{"formula": "a shorted capacitor of wurtzite Al0.67Sc0.33N (0001) between Ti-ended TiN(111) electrodes", "case": "8 cation planes thick, ordered alloy with zigzag chains of the rarer cation, rock-salt TiN strained to fit the film, abrupt single-domain model, with 1 N removed and 1 O added for each outermost cation at its top interface", "xc": "RPBE on r2SCAN+rVV10 geometries", "remark": "not checked against measurements; the electrode is strained by up to 5.6%; a band edge is near the Fermi level in r2SCAN+rVV10, so carriers may spill into the film; such voltages were far off in lab checks, mostly with the wrong sign", "built-in voltage (top electron barrier minus bottom, at zero displacement field) [V]": -0.50}
{"formula": "niobium metal", "sg": "Im-3m, No. 229", "case": "substitutional Sc (Nb site) at the mixed-character 1/2⟨111⟩ dislocation with 71° between line and Burgers vector, Burgers vector b = 1/2⟨111⟩, ξ = ⟨111⟩, glide on (110), linear defect density of 1 per 8.5 Å", "xc": "DFT (PBEsol)", "remark": "the same calculation in r2SCAN missed its lab check in other metals", "binding energy to the dislocation (positive if they attract) [eV]": 0.51}